DFT results

compound & symmetry & theory & result \\
\hline
Cs₄PoO₅ & I4 & r2SCAN & effective mass of conduction electrons within the a–b plane 0.94 m_e; c-axis electron effective mass 0.95 m_e \\
C₉H₇BrCl₃N₃ & P2₁ & r²SCAN+rVV10 & electron effective mass along [100] 1.1 m_e; conduction-band effective mass along b 6.0 m_e; effective mass of electrons along the ab-plane normal 20 m_e \\